Q: What does HSE06 hybrid DFT give for a Ga dangling bond back-bonded to three N atoms near the interface of SiO2 on the polar faces of Al0.25Ga0.75N (0.6 Å into the Al0.25Ga0.75N from interface 1, the metal face, (0001), of Al0.25Ga0.75N against SiO2, total charge 0, reaction: among the atoms of Ga-H + H2O, a step that breaks Ga-H and O-H and forms Ga-O and H-H) (remark: one path at one site in one model; not checked against measurements)?
A: The reaction energy (final less initial state) is 1.09 eV.

Task: estimate the RPBE result for an O vacancy near the interface of SiO2 on the polar faces of 4H-SiC (2.6 Å into the amorphous SiO2 from interface 2, the C face, (000-1), of 4H-SiC against SiO2, total charge 0, reaction: Si-Si + H2O → Si-OH + H-Si) (remark: one path at one site in one model; the reactants have a lower arrangement; not checked against measurements).
Answer: reaction energy (final less initial state) -1.53 eV

Task: estimate the HISS result for an As dangling-bond defect (two Ga back bonds) in the near-interface region of the Al2O3/GaAs(001) stack with As-terminated GaAs (0.7 Å into the GaAs from interface 1, the upper As-terminated (001) face of GaAs against Al2O3, total charge 0, reaction: As-H + H′2 → As-H′ + HH′) (remark: one path at one site in one model; an end point may not be fully relaxed; the path dips below its start; not checked against measurements).
Answer: reaction energy (final less initial state) -0.05 eV

Task: estimate the r2SCAN meta-GGA result for an unsaturated bond on a Si atom bonded to three C atoms, close to the interface of Al2O3 on 4H-SiC(0001) (0.9 Å into the 4H-SiC from interface 1, the Si face, (0001), of 4H-SiC against Al2O3, total charge -1, reaction: among the atoms of Si-H + H in a bond of the channel, a step that breaks C-H, Si-H, O-Al and Al-O and forms Si-C, Si-H, O-Al, Al-O, Al-H, Al-O, O-Al and Al-H) (remark: one path at one site in one model; not checked against measurements).
Answer: reaction energy (final less initial state) -2.51 eV

Q: What does HSE06 hybrid DFT give for an O vacancy near the interface of orthorhombic HfO2(100) on amorphous SiO2 (5.0 Å into the amorphous SiO2 from interface 1, total charge 0, reaction: Si-Si + H2O → Si-OH + H-Si) (remark: one path at one site in one model; may include a change elsewhere in the stack; the products have a lower arrangement; the start differs between HSE06 and r2SCAN; not checked against measurements)?
A: The reaction energy (final less initial state) is -0.99 eV.